Compound & Space group & Theory & Result \\
\hline
Mn3Cr2Nb(PO4)6 & #1 & HSE06 hybrid DFT & largest magnitude of the magnetisation integrated over one Mn-centred atomic sphere 4.14 μB; largest magnitude of the magnetisation integrated over one Cr-centred atomic sphere 2.52 μB \\
LuCu6O8 & #225 & HSE06 hybrid DFT & largest magnitude of the magnetisation integrated over one Cu-centred atomic sphere 0.70 μB; largest magnitude of the magnetisation integrated over one O-centred atomic sphere 0.19 μB \\
K2AgF4 (potassium tetrafluoroargentate(II)) & #14 & HSE06 hybrid DFT & largest magnitude of the magnetisation integrated over one Ag-centred atomic sphere 0.61 μB \\
HgFeCl2 & C2/m & HSE06 hybrid DFT & largest magnitude of the magnetisation integrated over one Fe-centred atomic sphere 3.61 μB; largest magnitude of the magnetisation integrated over one Cl-centred atomic sphere 0.10 μB \\
Rb2FeP2O6 & #12 & HSE06 hybrid DFT & largest magnitude of the magnetisation integrated over one Fe-centred atomic sphere 3.50 μB \\
ZnMo2O4 & P1 & HSE06 hybrid DFT & largest magnitude of the magnetisation integrated over one Mo-centred atomic sphere 1.67 μB \\
La2TiZnAs2O2 & #115 & HSE06 hybrid DFT & largest magnitude of the magnetisation integrated over one Ti-centred atomic sphere 1.03 μB \\
RbCaTiBr6 & C2/c & HSE06 hybrid DFT & largest magnitude of the magnetisation integrated over one Ti-centred atomic sphere 0.88 μB \\